Formula	Symmetry	Method	Electron effective mass m* [m0]
Cd2P3I	C2/c	DFT (r2SCAN)	0.31